crystal, symmetry, system, measured, method, result
InAlNSb, Pmm2, -, -, PBEsol, density 5.641 g cm⁻³; mean nearest-neighbour (NN) spacing 2.184 Å; unit cell dimension a 3.263 Å; unit-cell parameter b 4.277 Å; lattice parameter c 5.855 Å; average N-site bond length (4 nearest neighbors) 2.089 Å
LiGaS2, Amm2, -, LiGaS2 (Pna21): density 2.94 g/cm³ (calculated X-ray density), PBEsol, density 3.128 g cm⁻³; mean nearest-neighbour (NN) spacing 2.330 Å; unit cell dimension a 3.642 Å; unit-cell parameter b 3.496 Å; lattice parameter c 11.74 Å; average Li-site bond length (4 nearest neighbors) 2.650 Å
cubic tetranickel nitride, -, -1% biaxial strain in the (110) plane, -, PBEsol, density 8.376 g cm⁻³; mean nearest-neighbour (NN) spacing 1.979 Å; shortest Ni–neighbor distance in the first coordination shell 1.820 Å; longest Ni bond length in the first coordination shell 2.632 Å; lattice strain perpendicular to the (110) planes 1.205 %
PbGeTe2, R3m, -, -, LDA, density 7.803 g cm⁻³; mean nearest-neighbour (NN) spacing 2.986 Å; unit cell dimension a 4.294 Å; lattice parameter c 21.39 Å; average Pb-site bond length (6 nearest neighbors) 3.168 Å
Sr2SnTiO6, Amm2, -, -, PBE, density 5.524 g cm⁻³; mean nearest-neighbour (NN) spacing 2.099 Å; unit cell dimension a 7.997 Å; unit-cell parameter b 5.721 Å; lattice parameter c 5.754 Å; average Sn-site bond length (6 nearest neighbors) 2.042 Å
Ba2PNbO6, P4/mmm, -, -, PBE, density 5.892 g cm⁻³; mean nearest-neighbour (NN) spacing 2.176 Å; unit cell dimension a 4.076 Å; lattice parameter c 8.391 Å; average P-site bond length (6 nearest neighbors) 2.098 Å
GeTaCSn, Pmm2, at 4.5 GPa, -, PBEsol, density 8.641 g cm⁻³; mean nearest-neighbour (NN) spacing 2.215 Å; average Ta-site bond length (2 nearest neighbors) 2.047 Å
BiInGa2O6, P-3m1, -, -, PBEsol, density 7.453 g cm⁻³; mean nearest-neighbour (NN) spacing 2.012 Å; unit cell dimension a 3.428 Å; lattice parameter c 12.24 Å; average Bi-site bond length (6 nearest neighbors) 2.345 Å
MoIrSi, F-43m, -, -, PBEsol, density 10.74 g cm⁻³; mean nearest-neighbour (NN) spacing 2.514 Å; unit cell dimension a 5.805 Å; average Ir-site bond length (8 nearest neighbors) 2.514 Å
ScI2, Fm-3m, -, -, PBEsol, density 5.258 g cm⁻³; mean nearest-neighbour (NN) spacing 3.129 Å; unit cell dimension a 7.227 Å; average I-site bond length (4 nearest neighbors) 3.129 Å
tetragonal calcium titanate, I4/mcm, -, "a = 5.498, c = 7.783 Å (tetragonal, high-temperature phase, between 1498 and 1634 K); CaTiO3 (Pnma): density 4 g/cm³", r2SCAN, density 4.014 g cm⁻³; mean nearest-neighbour (NN) spacing 2.046 Å; unit cell dimension a 5.372 Å; lattice parameter c 7.794 Å; shortest interatomic distance involving Ti 1.948 Å
Sr2LaTaO6, R-3, -, -, PBEsol, density 6.526 g cm⁻³; mean nearest-neighbour (NN) spacing 2.135 Å; unit cell dimension a 6.039 Å; lattice parameter c 14.29 Å; average La-site bond length (6 nearest neighbors) 2.372 Å